formula  symmetry  method  remark  energy of formation [eV per atom]
Ni5AsTe2  I4/mmm  optB88-vdW  doubtful: it includes the strain energy of another functional's geometry  -0.1
CuBaSi  P2_13  PBEsol  -  -0.3
SrSb2O6  C2/m  HSE06  doubtful: it includes the strain energy of another functional's geometry  -1.8
Al10CuPtW4  I4/mmm  BLYP  doubtful: it includes the strain energy of another functional's geometry  -0.1
Sc4Zn3Si  R-3m  PET-OMat-S (machine-learned potential)  -  -0.5
Al4PtCo3  Im-3m  PET-OMat-S (machine-learned potential)  -  -0.7
YPdGa  Pnma  PBEsol  -  -0.9
Al3TiAg3Co  P2  MACE-MPA-0 (machine-learned potential)  -  0.0
Co2La2BC3  P1  r2SCAN  -  -0.3
Pb3STeSe  C2/m  PBEsol  -  -0.5
In4Te3S  Pm  r2SCAN  doubtful: it relaxed to a cell whose proportions differ from the given one's by over 8%  -0.5
CdPb2SeTe2  P3m1  MS1  doubtful: it includes the strain energy of another functional's geometry  -0.4